First-principles data

At the HSE06 level, Caᵢ migration in cubic AsGa (path: the lowest for long-range travel, charge +2) shows a migration energy of 1.50 eV.

At the RPBE on r2SCAN geometries level, Ga migration by the vacancy mechanism in TiSi2 (Cmcm) (on Si's site, paired with a vacancy of Si, axes a < c < b) (remark: not checked against measurements; activation energies built on it missed their lab check) shows an E_m along [100] of 0.70 eV, an upper limit of the migration energy within the (010) plane of 0.71 eV, an upper-bound activation energy for migration in three dimensions of 1.77 eV and a highest saddle-point energy for solute jumps, relative to the most stable solute–vacancy pair of 0.42 eV.

At the optB86b-vdW on r2SCAN geometries level, vacancy-assisted Pt migration in Hf (No. 194) (substituting for Hf, as a complex with a vacant Hf site) (remark: not checked against measurements) shows an in-plane migration barrier, (001) plane of 0.81 eV, an upper-bound activation energy for migration in three dimensions of 0.85 eV, a highest saddle-point energy for solute jumps, relative to the most stable solute–vacancy pair of 0.81 eV and a solute–vacancy binding enthalpy at 0 K (positive when the pair is bound) of 0.09 eV.

According to PBEsol on r2SCAN geometries, Agᵢ migration in NiSi₂ (No. 225) (remark: not checked against measurements) has a migration energy for three-dimensional diffusion of 0.94 eV and a highest saddle-point energy along the Ag diffusion path relative to bulk Ag of 4.92 eV.

At the RPBE level, diffusion of the Ti vacancy along the Σ17 (410)[001] symmetric tilt grain boundary in rock-salt TiN (remark: not checked against measurements) shows an activation energy for migration along [001] of 2.84 eV, an activation energy for migration along [14̄0] of 3.55 eV, a minimum migration barrier over directions, relative to the bulk value of -0.69 eV and a migration barrier in the easiest direction minus the bulk's, plus the segregation energy of -1.23 eV.

According to optB86b-vdW on r2SCAN geometries, vacancy-assisted Fe migration in AlSc (No. 221) (substituting for Al, as a complex with a vacant Al site) (remark: not checked against measurements; the whole cell distorts, so it may depend on the cell's size; an upper bound; activation energies built on it missed their lab check) has a migration energy for three-dimensional diffusion of 2.63 eV and a highest saddle-point energy for solute jumps, relative to the most stable solute–vacancy pair of 2.18 eV.

At the RPBE on r2SCAN geometries level, Moᵢ migration in B₂Ta (No. 191) (remark: not checked against measurements) shows an in-plane migration barrier, (001) plane of 2.60 eV, an upper-bound activation energy for migration in three dimensions of 3.11 eV, a highest saddle-point energy along the Mo diffusion path relative to bulk Mo of 11.48 eV, an E_int − E_min, with E_int for the true interstitial and E_min for the lowest-energy form, on a host site of 1.70 eV and a migration barrier for purely interstitial diffusion, without occupying a host lattice site of 1.29 eV.

At the PBEsol level, diffusion of the pair of substitutional Mg and a vacancy on Ni sites in bulk CsCl-type NiAl (remark: not checked against measurements) shows an E_m of 2.68 eV.

At the RPBE level, diffusion of the N vacancy along the Σ5 (210)[001] symmetric tilt grain boundary in rock-salt ZrN (remark: not checked against measurements) shows an activation energy for migration along [001] of 1.88 eV, an activation energy for migration along [12̄0] of 2.10 eV, a minimum migration barrier over directions, relative to the bulk value of -1.34 eV and a migration barrier in the easiest direction minus the bulk's, plus the segregation energy of -1.09 eV.

At the PBEsol on r2SCAN geometries level, vacancy-assisted Pd migration in CTa₂ (No. 164) (substituting for Ta, as a complex with a vacant Ta site) (remark: not checked against measurements; activation energies built on it missed their lab check) shows an in-plane migration barrier, (001) plane of 2.94 eV, an upper-bound activation energy for migration in three dimensions of 4.84 eV and a highest saddle-point energy for solute jumps, relative to the most stable solute–vacancy pair of 2.58 eV.

At the r2SCAN level, Heᵢ migration in wurtzite BeO (No. 186) (path: the lowest for long-range travel along one line, charge 0) (remark: not checked against measurements) shows a migration energy of 1.84 eV, an activation volume for migration (positive when the barrier increases with pressure) of 2.2 Å³, a strain derivative of the migration barrier for biaxial strain in the (001) plane (tensile positive) of -160 meV/% and a strain sensitivity of the diffusion (migration) barrier, ∂E_m/∂ε, uniaxial stress along [100], tension positive of -60 meV/%.

According to optB86b-vdW on r2SCAN geometries, vacancy-assisted Bi migration in NTa (No. 187) (substituting for N, as a complex with a vacant N site) (remark: not checked against measurements; a structure wasn't relaxed in its final electronic state; activation energies built on it missed their lab check) has an in-plane migration barrier, (001) plane of 4.26 eV, an upper-bound activation energy for migration in three dimensions of 5.79 eV and a highest saddle-point energy for solute jumps, relative to the most stable solute–vacancy pair of 3.56 eV.

At the RPBE on r2SCAN geometries level, Cdᵢ migration in RuSi (No. 221) (remark: not checked against measurements; sensitive to the numerical settings) shows a migration energy for three-dimensional diffusion of 2.74 eV and a highest saddle-point energy along the Cd diffusion path relative to bulk Cd of 10.34 eV.

According to RPBE, diffusion of the pair of substitutional Cl and a vacancy on Si sites along the (114)[1-10] symmetric tilt grain boundary in C11b MoSi2 (remark: not checked against measurements) has an activation energy for migration along [11̄0] of 2.40 eV, an activation energy for migration along [221̄] of 3.68 eV, a minimum migration barrier over directions, relative to the bulk value of 1.03 eV and a migration barrier in the easiest direction minus the bulk's, plus the segregation energy of -1.99 eV.

At the PBEsol on r2SCAN geometries level, vacancy-assisted Rh migration in CTi (No. 225) (substituting for C, as a complex with a vacant C site) (remark: not checked against measurements; activation energies built on it missed their lab check) shows a migration energy for three-dimensional diffusion of 2.49 eV and a highest saddle-point energy for solute jumps, relative to the most stable solute–vacancy pair of 2.49 eV.

At the RPBE level, diffusion of the pair of substitutional Si and a vacancy on Ru sites along the Σ5 (210)[001] symmetric tilt grain boundary in CsCl-type RuAl (remark: not checked against measurements) shows an activation energy for migration along [001] of 2.40 eV.

According to RPBE on r2SCAN geometries, Naᵢ migration in Mo₂N (No. 141) (remark: not checked against measurements; the host's order may not be its lowest; the perfect host can distort, which makes this less sure) has a migration energy for three-dimensional diffusion of 0.76 eV and a highest saddle-point energy along the Na diffusion path relative to bulk Na of 6.96 eV.

At the PBEsol on r2SCAN geometries level, vacancy-assisted Mn migration in Al₃Ru₂ (No. 139) (substituting for Ru, as a complex with a vacant Ru site) (remark: not checked against measurements; an upper bound; activation energies built on it missed their lab check) shows an in-plane migration barrier, (001) plane of 3.24 eV, an upper-bound activation energy for migration in three dimensions of 6.13 eV and a highest saddle-point energy for solute jumps, relative to the most stable solute–vacancy pair of 2.52 eV.

At the PBEsol on r2SCAN geometries level, Cd migration by the interstitial mechanism in Ti2N (P42/mnm) (remark: not checked against measurements) shows an E_m along [001] of 0.33 eV, a migration energy for three-dimensional diffusion of 2.40 eV and a highest saddle-point energy along the Cd diffusion path relative to bulk Cd of 6.47 eV.

According to r2SCAN, Auᵢ migration in RhSi (No. 62) (short axis b, intermediate axis a, long axis c) (remark: not checked against measurements) has an E_m along [010] of 0.87 eV, a migration energy for three-dimensional diffusion of 1.66 eV and a highest saddle-point energy along the Au diffusion path relative to bulk Au of 4.76 eV.

At the RPBE on r2SCAN geometries level, vacancy-assisted Pt migration in MoN (No. 62) (replacing molybdenum, paired with a molybdenum vacancy, with b < c < a) (remark: not checked against measurements; the perfect host can distort, which makes this less sure; a structure wasn't relaxed in its final electronic state; activation energies built on it missed their lab check) shows an E_m along [010] of 2.79 eV, an upper limit of the migration energy within the (100) plane of 2.89 eV and an upper-bound activation energy for migration in three dimensions of 3.02 eV.

At the PBEsol on r2SCAN geometries level, Irᵢ migration in NV₂ (No. 162) (remark: not checked against measurements) shows an in-plane migration barrier, (001) plane of 2.60 eV, an upper-bound activation energy for migration in three dimensions of 3.51 eV and a highest saddle-point energy along the Ir diffusion path relative to bulk Ir of 7.37 eV.

At the optB86b-vdW on r2SCAN geometries level, vacancy-assisted Re migration in NbSi₂ (No. 180) (substituting for Nb, as a complex with a vacant Nb site) (remark: not checked against measurements; activation energies built on it missed their lab check) shows an E_m along [001] of 5.11 eV, an upper-bound activation energy for migration in three dimensions of 5.26 eV and a highest saddle-point energy for solute jumps, relative to the most stable solute–vacancy pair of 5.04 eV.

At the PBEsol on r2SCAN geometries level, vacancy-assisted Ni migration in AlIr (No. 221) (substituting for Ir, as a complex with a vacant Ir site) (remark: not checked against measurements; an upper bound; activation energies built on it missed their lab check) shows a migration energy for three-dimensional diffusion of 4.38 eV and a highest saddle-point energy for solute jumps, relative to the most stable solute–vacancy pair of 2.45 eV.

At the r2SCAN level, Mg migration by the vacancy mechanism in IrO2 (P42/mnm) (on Ir's site, paired with a vacancy of Ir) (remark: not checked against measurements; a structure wasn't relaxed in its final electronic state; activation energies built on it missed their lab check) shows an E_m along [11̄0] of 5.07 eV, an upper-bound activation energy for migration in three dimensions of 5.20 eV and a highest saddle-point energy for solute jumps, relative to the most stable solute–vacancy pair of 3.09 eV.

At the optB86b-vdW on r2SCAN geometries level, Be migration by the vacancy mechanism in PtAl2 (Fm-3m) (on Al's site, paired with a vacancy of Al) (remark: not checked against measurements; activation energies built on it missed their lab check) shows a migration energy for three-dimensional diffusion of 0.93 eV and a highest saddle-point energy for solute jumps, relative to the most stable solute–vacancy pair of 0.93 eV.

At the optB86b-vdW on r2SCAN geometries level, Cdᵢ migration in CW (No. 187) (remark: not checked against measurements) shows an in-plane migration barrier, (001) plane of 1.52 eV, an upper-bound activation energy for migration in three dimensions of 4.23 eV, a highest saddle-point energy along the Cd diffusion path relative to bulk Cd of 15.72 eV, an E_int − E_min, with E_int for the true interstitial and E_min for the lowest-energy form, on a host site of 0.63 eV and a migration barrier for purely interstitial diffusion, without occupying a host lattice site of 3.89 eV.

At the optB86b-vdW on r2SCAN geometries level, vacancy-assisted Li migration in B₂Zr (No. 191) (substituting for Zr, as a complex with a vacant Zr site) (remark: not checked against measurements; a lower, disordered structure isn't counted; activation energies built on it missed their lab check) shows an in-plane migration barrier, (001) plane of 4.43 eV, an upper-bound activation energy for migration in three dimensions of 8.05 eV and a highest saddle-point energy for solute jumps, relative to the most stable solute–vacancy pair of 1.28 eV.

At the optB86b-vdW on r2SCAN geometries level, Siᵢ migration in CMo (No. 187) (remark: not checked against measurements) shows an in-plane migration barrier, (001) plane of 1.84 eV, an upper-bound activation energy for migration in three dimensions of 4.92 eV and a highest saddle-point energy along the Si diffusion path relative to bulk Si of 6.44 eV.

According to RPBE on r2SCAN geometries, Cr migration by the interstitial mechanism in Nb (Im-3m) (remark: not checked against measurements; activation energies built on it missed their lab check) has a migration energy for three-dimensional diffusion of 0.12 eV.

At the PBEsol on r2SCAN geometries level, vacancy-assisted Hf migration in Ta (No. 229) (substituting for Ta, as a complex with a vacant Ta site) (remark: not checked against measurements) shows a migration energy for three-dimensional diffusion of 0.83 eV, a highest saddle-point energy for solute jumps, relative to the most stable solute–vacancy pair of 0.51 eV and a solute–vacancy binding enthalpy at 0 K (positive when the pair is bound) of 0.42 eV.

According to RPBE, diffusion of the pair of substitutional Ge and a vacancy on Al sites in bulk L12 Al3Sc (remark: not checked against measurements) has an E_m of 1.05 eV.